{"compound": "Mg2HfIn", "space_group": "#123", "method": "hybrid DFT (HSE06)", "stiffness matrix element C13 [GPa]": 40.02, "stiffness matrix element C33 [GPa]": 118.3, "stiffness matrix element C44 [GPa]": 58.67, "Poisson's ratio (Hill)": 0.223, "longitudinal wave velocity of the polycrystalline aggregate [km s⁻¹]": 4.514, "transverse sound velocity vt of the polycrystalline aggregate [km s⁻¹]": 2.695}